{"compound": "MoAc2O6", "space_group": "I41/acd", "system": "(116) facet", "method": "DFT-r2SCAN", "valence band maximum below the vacuum level [eV]": 5.85}
{"compound": "IrOsLaB2", "space_group": "Fdd2", "method": "DFT-r2SCAN", "compression modulus [GPa]": 198}
{"compound": "Ti2PbBaO6", "space_group": "I4mm", "method": "G0W0@r2SCAN", "computed direct–fundamental quasiparticle gap difference (G₀W₀, electron–hole interaction neglected) [eV]": 0.08}
{"compound": "Ge2SiSe4Br4", "space_group": "P2221", "system": "S replacing Br", "method": "r2SCAN+rVV10, against HSE06's band edges", "acceptor ionization energy [eV]": 1.59, "depth ΔE of the deepest defect level from the closer of Ec and Ev [eV]": 1.19, "peak emission energy Eem of the defect [eV]": 0.76, "classical capture barrier [eV]": 0.33}